Simulation summary

| Formula | Symmetry | Case | Functional | Remark | Result | experimental value |
|---|---|---|---|---|---|---|
| orthorhombic WMo₂ReS₈ | Pmm2 | - | r2SCAN+D3(BJ) | - | density of states within about 0.4 eV of the Fermi level 0.231 states/eV per atom | - |
| RuNiAl3 | I4mm | (100) surface, 6.1 Å film | PBE | - | work function 4.10 eV | - |
| tetragonal WMoSi₄ | P4/mmm | - | PBE | - | lattice constant a 3.224 Å; lattice constant c 7.869 Å | - |
| hexagonal NbWS₄ | P-6m2 | neutral W_Nb, 24-atom cell, from the pure elements | PET-OMAD-S (machine-learned potential) | doubtful: it includes the strain energy of another functional's geometry | defect formation energy 0.52 eV | - |
| monoclinic YLuCl₆ | C2 | freestanding sheet, 3 layers | r2SCAN+D3(BJ)-ATM | - | ionization energy 8.54 eV | - |
| r-boron nitride | R3m | neutral V_N, 32-atom cell | LDA | doubtful | net spin moment of the cell 0.249 μB; largest spin moment on one atom 0.010 μB | - |
| SnP3 | R-3m | (10-11) surface, 16.3 Å film | r2SCAN | - | density of states within about 0.2 eV of the Fermi level 0.171 states/eV per atom | - |
| rhombohedral AgAl | R-3m | neutral V_Al, 32-atom cell | PBE | - | mean outward shift of the defect site's first shell of neighbours -0.017 Å; largest shift of a host atom 0.031 Å | - |
| monoclinic Ga₂Al₄As₃Sb₃ | Pm | - | PBEsol | - | volume 25.8 Å³/atom | - |
| orthorhombic MgZnO₂(100) slab | Pmn2₁ | 8.2 Å film | PBE | - | ionization energy 5.77 eV | - |
| wurtzite ZnO | P63mc | (11-20) surface, 8.2 Å film | LDA | - | ionization energy 6.50 eV | ZnO (P63mc): ionisation energy = 7.92 eV |
| trigonal MgHgZnTe₃ | P3m1 | - | PET-OMat-S (machine-learned potential) | - | bulk modulus 36 GPa | - |
| 24H-cadmium(II) iodide | - | freestanding sheet, 3 layers | PBE+D3(BJ) | - | electron affinity 3.95 eV | - |
| trigonal Al₂Cu | P-3m1 | neutral V_Cu, 27-atom cell | PBE | - | density of states within about 0.4 eV of the Fermi level 0.290 states/eV per atom | - |
| AlBN2 | Pmc21 | (010) surface, 15.0 Å film | PBE | doubtful: it includes the strain energy of another functional's geometry | surface energy 2.73 J/m2 | - |
| trigonal Ga₃ScAl₂N₆(10-10) slab | P31m | 9.8 Å film | PBEsol | - | electron affinity 3.81 eV | - |